DFT results

formula; system; method; quadrupole coupling eQVzz/h of ⁶⁹Ga [MHz]; field-gradient asymmetry η; net spin on the atom (in its Voronoi cell) [electrons]; net p spin on the atom (in its PAW sphere) [electrons]
gallium nitride; complex of P on the N site and Ca on the Ga site, charge 0, spin 1/2, about C3v symmetry, nucleus: Ga with 4 N at 1.91 to 2.01 Å, 5.11 Å from the atom with the most spin, mean of 3 alike; hybrid DFT (HSE06); 13.9; 0.26; 0.001; 0.001